Computed values

B2GP-PLYP-D3(BJ)//ωB97X-D3(BJ) run on gas-phase dissociative ionization e⁻ + GeMe3(SiCl3) → GeMe3 + SiCl3⁺ + 2 e⁻ (remark: not checked against measurements) finished: 0 K thermochemical limit for the reaction = 11.23 eV
PBE0-D3(BJ)//ωB97X-D3(BJ) run on process e⁻ + MoO(OH) → MoO + OH⁻ (dissociative attachment, gas phase) (remark: not checked against measurements) finished: 0 K thermochemical limit for the reaction = 3.24 eV
CCSD(T)//ωB97X-D3(BJ) run on process InH3(NH3)(g) + e⁻ → InH2(NH3)(g) + H⁺(g) + 2e⁻ (remark: not checked against measurements) finished: 0 K thermochemical limit for the reaction = 16.78 eV
ωB97M-V//ωB97X-D3(BJ) run on gas-phase dissociative electron attachment e⁻ + Ta(O)Me2 → Ta(O)Me⁻ + CH3 (remark: not checked against measurements) finished: 0 K thermochemical limit for the reaction = 2.13 eV
ωB97M-V//ωB97X-D3(BJ) run on gas-phase dissociative electron attachment e⁻ + InMe2(dmp) → InMe2 + dmp⁻, dmp: 3-dimethylaminopropyl (remark: not checked against measurements) finished: 0 K thermochemical limit for the reaction = 3.25 eV
ωB97M-V//ωB97X-D3(BJ) run on the gas-phase ion-pair formation e⁻ + SiCl4(NHMe2) → SiCl3(NHMe2)⁺ + Cl⁻ + e⁻ (remark: not checked against measurements) finished: 0 K thermochemical limit for the reaction = 5.59 eV
r2SCAN-D4//ωB97X-D3(BJ) run on the gas-phase dissociative ionization e⁻ + WF5(NEt2) → WF4(NEt2)⁺ + F + 2 e⁻ (remark: not checked against measurements) finished: 0 K thermochemical limit for the reaction = 12.07 eV
PBE0-D3(BJ)//ωB97X-D3(BJ) run on the gas-phase dissociative electron attachment e⁻ + BMe2(OiPr) → BMe2⁻ + OiPr (remark: not checked against measurements) finished: 0 K thermochemical limit for the reaction = 5.77 eV
CCSD(T)//ωB97X-D3(BJ) run on gas-phase dissociative electron attachment e⁻ + ZnHMe → ZnMe + H⁻ (remark: not checked against measurements) finished: 0 K thermochemical limit for the reaction = 2.69 eV
B2GP-PLYP-D3(BJ)//ωB97X-D3(BJ) run on NCl⁻ + Cl dissociation channel of electron attachment to an isolated NCl2 molecule (remark: not checked against measurements) finished: 0 K thermochemical limit for the reaction = 1.20 eV
ωB97M-V//ωB97X-D3(BJ) run on negative-ion formation pathway Se(CF3) + e⁻ → CF3⁻ + Se in the gas phase (remark: not checked against measurements) finished: 0 K thermochemical limit for the reaction = 0.84 eV
CCSD(T)//ωB97X-D3(BJ) run on the gas-phase dissociative ionization e⁻ + InF(OH) → InF + OH⁺ + 2 e⁻ (remark: not checked against measurements) finished: 0 K thermochemical limit for the reaction = 14.39 eV